| compound | system | method | remark | result |
|---|---|---|---|---|
| charge-compensated Gd-doped tetragonal Hf0.5Zr0.5O2 (P42/nmc) with Gd on 18.8% of cation sites and vacancies on 4.69% of O sites | fully relaxed Hf13Zr13Gd6O61 supercell, one special quasi-random structure | DFT (LDA) | not checked against measurements; the tetragonal cell is distorted, and is tetragonal only on average; nearer to cubic than to tetragonal; 4f levels left out | computed band gap (counting any defect levels) 3.9 eV |
| perovskite LaAlO3 | (111) film at -2% biaxial strain, space group C2/m | DD-PBE0 on r2SCAN+rVV10 geometries | not checked against measurements; its symmetry isn't settled | computed band gap 5.5 eV |
| Zn-doped rutile TiO2 with 2 Zn replacing Ti and 2 O vacancies per 8 formula units | space group P1, fully optimized lattice, most stable atomic arrangement found | DFT-PBEsol | not checked against measurements; the rutile cell is probably only metastable | computed band gap 2.5 eV |
| anatase TiO2 supercell of 8 formula units with 1 In and 1 P substituting for Ti | most stable configuration found, cell and ions fully relaxed, Cm symmetry | HSE06 on r2SCAN+rVV10 geometries | not checked against measurements | computed band gap 3.9 eV |